Calculations on tetragonal NiPd2Cu in P4/mmm, No. 123 with DFT (PBEsol) yield a density of 10.87 g/cm³, an energy above competing phases of 41 meV/atom and a states at Fermi level of 0.92 per eV per atom.
With r2SCAN meta-GGA, we obtain for rhombohedral Li3GeS2 in R-3m, No. 166 a computed band gap of 0.4 eV.
With r2SCAN+U, we obtain for tetragonal Cu3SiO4 in I-42m, No. 121 a volume of 11 Å³/atom.
With HSE06 hybrid DFT, we obtain for monoclinic Na3ZnSn(PO4)3 in Cc, No. 9 a computed least direct gap of 4.93 eV, a computed band gap with spin-orbit coupling of 4.89 eV, a density of 3.52 g/cm³ and an energy above competing phases of 35 meV/atom.
With r2SCAN+rVV10, we obtain for orthorhombic Zr2I3Br in Pmn21, No. 31 a formation energy of -1.2 eV/atom.
With HSE06 hybrid DFT, we obtain for rhombohedral BaCa2MnPHF4 in R3m, No. 160 a largest atomic moment of 3.56 μB, a magnetisation of 0.00 T and a lead of parallel spins over the best other order of -127 meV per magnetic atom.
Calculations on a (01-11)-oriented surface of trigonal PbS2 in P-3m1, No. 164 with r2SCAN+rVV10 yield a surface energy of 0.2 J/m2.
With r2SCAN+U, we obtain for orthorhombic Ti3O4 in Pmmm, No. 47 a volume of 11 Å³/atom.